First-principles data

compound	case	method	remark	result
In2O3 in the amorphous state	In atom (bonded to 5 O at 2.05 to 2.32 Å), pristine, quenched model 6	LAK on r²SCAN geometries	such values missed their lab check, which had only other elements; a learned potential made the glass	quadrupole coupling C_Q of ¹¹⁵In -188 MHz
amorphous In-Ga-Zn-O (In:Ga:Zn = 1:2:1)	In atom (bonded to 6 O at 2.03 to 2.46 Å), pristine, quenched model 7	r²SCAN with semicore states	such values missed their lab check, which had only other elements; a learned potential made the glass	quadrupole coupling C_Q of ¹¹⁵In -266 MHz
amorphous In-Ga-Zn-O (In:Ga:Zn = 3:1:1)	In atom (bonded to 5 O; 3.15 Å from the defect) at interstitial H (charge -1; as a hydroxyl; nearest metals Zn at 2.5 Å, Ga at 2.7 Å, In at 2.7 Å, Zn at 2.7 Å and In at 2.9 Å)	r2SCAN	such values missed their lab check, which had only other elements; a learned potential made the glass; it may ionize in a larger cell; metals trap two of the electrons, and in HSE06 such forms are almost never as stable as charge +1	quadrupole coupling C_Q of ¹¹⁵In 272 MHz; field-gradient asymmetry η 0.20
amorphous In-Zn oxide (In:Zn = 2:1)	In atom (bonded to 6 O at 2.04 to 2.39 Å), defect-free, quenched sample 3	LAK on r²SCAN geometries	such values missed their lab check, which had only other elements; a learned potential made the glass	quadrupole coupling C_Q of ¹¹⁵In -225 MHz
amorphous In-Zn-O with In:Zn = 5:1	In atom (bonded to 5 O; 3.76 Å from the defect) at an O vacancy (charge 0; the missing O was bonded to 4 In; nearest metals In at 1.9 Å, In at 2.3 Å, In at 2.5 Å, In at 2.7 Å and Zn at 3.1 Å)	HSE06 on r²SCAN geometries	such values missed their lab check, which had only other elements; a learned potential made the glass; it may ionize in a larger cell	quadrupole coupling C_Q of ¹¹⁵In -124 MHz
amorphous In-Ga-Zn oxide (In:Ga:Zn = 4:2:3)	In atom (bonded to 5 O and 1 H; to 5 O without the defect; 2.18 Å from the defect) at an O vacancy holding one H (charge -1; as H on metal; the missing O was bonded to 2 In and 1 Ga; nearest metals In at 1.8 Å, In at 1.8 Å, Ga at 2.1 Å, In at 3.1 Å and Ga at 3.2 Å)	HSE06 on r²SCAN geometries	such values missed their lab check, which had only other elements; a learned potential made the glass; it may ionize in a larger cell; metals trap two of the electrons, and in HSE06 such forms are almost never as stable as charge +1	quadrupole coupling C_Q of ¹¹⁵In 172 MHz
amorphous In-Zn-O with In:Zn = 1:1	In atom (bonded to 6 O at 2.10 to 2.34 Å), pristine, quenched model 6	r²SCAN with semicore states	such values missed their lab check, which had only other elements; a learned potential made the glass	quadrupole coupling C_Q of ¹¹⁵In -272 MHz
amorphous In-Ga-Zn-O (In:Ga:Zn = 10:1:1)	In atom (bonded to 6 O; 3.72 Å from the defect) at an O vacancy with one H 2.6 Å away (charge -1; as H on metal; the missing O was bonded to 3 In; the metals nearest to the vacant site are In at 1.9 Å, In at 2.2 Å, In at 2.3 Å, In at 2.9 Å and Zn at 3.2 Å)	HSE06 on r²SCAN geometries	such values missed their lab check, which had only other elements; a learned potential made the glass; it may ionize in a larger cell; metals trap two of the electrons, and in HSE06 such forms are almost never as stable as charge +1	quadrupole coupling C_Q of ¹¹⁵In 255 MHz
amorphous In-Ga oxide (In:Ga = 2:1)	In atom (neighbours O at 2.11, 2.16, 2.32, 2.33 and 2.38 Å; H at 1.85 Å; nearest metal In at 3.28 Å; 1.85 Å from the defect) at interstitial H (charge -1; as H on metal; nearest metals In at 1.8 Å, In at 2.0 Å, In at 2.1 Å, Ga at 3.2 Å and In at 3.5 Å)	HSE06 on r²SCAN geometries	such values missed their lab check, which had only other elements; a learned potential made the glass; usually not the lowest form at this charge	quadrupole coupling C_Q of ¹¹⁵In -258 MHz; field-gradient asymmetry η 0.74
amorphous In-Ga-Zn-O (In:Ga:Zn = 3:2:1)	In atom (neighbours O at 2.01, 2.10, 2.11 and 2.21 Å; H at 1.75 Å; nearest metal In at 3.16 Å; 1.75 Å from the defect) at an O vacancy holding two H (charge 0; as two H on metals; the missing O was bonded to 3 In and 1 Ga; nearest metals In at 2.1 Å, Ga at 2.2 Å, In at 2.4 Å, In at 2.4 Å and Ga at 3.7 Å)	HSE06 on r²SCAN geometries	such values missed their lab check, which had only other elements; a learned potential made the glass	quadrupole coupling C_Q of ¹¹⁵In -181 MHz; field-gradient asymmetry η 0.07
amorphous In-Ga-O with In:Ga = 1:1	In atom (with a share of the trapped electrons; neighbours O at 2.08, 2.10, 2.12 and 2.19 Å; nearest metal In at 3.00 Å; 1.97 Å from the defect) at an O vacancy (charge 0; the missing O was bonded to 3 In and 1 Ga; nearest metals In at 1.6 Å, In at 2.0 Å, Ga at 2.4 Å, In at 2.4 Å and In at 3.7 Å)	HSE06 on r²SCAN geometries	such values missed their lab check, which had only other elements; a learned potential made the glass	quadrupole coupling C_Q of ¹¹⁵In 203 MHz; field-gradient asymmetry η 0.89
amorphous In-Ga-Zn-O (In:Ga:Zn = 2:1:3)	In atom (bonded to 5 O and 1 H; to 5 O without the defect; 1.88 Å from the defect) at interstitial H (charge -1; as H on metal; nearest metals Zn at 1.9 Å, In at 1.9 Å, Zn at 2.1 Å, Zn at 2.2 Å and In at 3.4 Å)	LAK on r²SCAN geometries	such values missed their lab check, which had only other elements; a learned potential made the glass; usually not the lowest form at this charge; includes a lasting rearrangement of the glass	quadrupole coupling C_Q of ¹¹⁵In 234 MHz